When Ga substituting for Ge in La10Ge3As3 in P-62m (1 in 6) is calculated with SOGGA, the N(E) within ~0.4 eV of E_F is 1.022 states/eV per atom.